First-principles data

At the DFT-r2SCAN level, RuTl$_{2}$Na$_{3}$O$_{6}$ (No. 12) shows a calculated band gap of 0.00 eV.
According to DFT-HSE06, SnNpBa$_{2}$S$_{6}$ (No. 14) has a calculated band gap of 1.85 eV.
According to DFT-HSE06, C$_{14}$H$_{19}$CrNO$_{2}$S$_{2}$ (No. 2) has a calculated band gap of 3.50 eV.
According to DFT-HSE06, Sn$_{2}$SrCs$_{3}$Cl$_{9}$ (No. 164) has a calculated band gap of 3.06 eV.
At the DFT-r2SCAN level, Ir$_{3}$CuBa$_{2}$O$_{12}$ (No. 12) shows a calculated band gap of 0.00 eV.
According to DFT-r2SCAN, DyTb$_{3}$N$_{4}$ (No. 221) (remark: 4f levels left out) has a calculated band gap of 0.33 eV.
At the DFT-r2SCAN level, Ga$_{4}$Pd$_{3}$IrY$_{2}$ (No. 115) shows a calculated band gap of 0.00 eV.
At the r2SCAN+rVV10 level, La3PdN (P2/m) shows a calculated band gap of 0.00 eV.
At the DFT-HSE06 level, ScCm(BO$_{3}$)$_{2}$ (No. 148) shows a calculated band gap of 5.99 eV.
At the DFT-r2SCAN level, Ta$_{2}$TiC$_{2}$ (No. 15) shows a calculated band gap of 0.00 eV.
At the DFT-HSE06 level, LuCu3S3 (R-3) shows a calculated band gap of 2.49 eV. As measured, LuCu3S3 (trigonal, P-3) has a band gap of 1.5 eV (thermal gap from conductivity).
According to r2SCAN+rVV10, Ti$_{2}$Ba$_{5}$As$_{6}$ (No. 55) has a calculated band gap of 0.56 eV.
According to DFT-HSE06, CdCuCs$_{2}$Cl$_{6}$ (No. 139) has a calculated band gap of 2.37 eV.
At the DFT-HSE06 level, MnCuS$_{2}$ (No. 160) shows a calculated band gap of 0.00 eV.
At the DFT-HSE06 level, RhBa$_{3}$TlO$_{6}$ (No. 167) shows a calculated band gap of 2.00 eV.
According to DFT-HSE06, AlPdNaF$_{6}$ (No. 163) has a calculated band gap of 4.19 eV.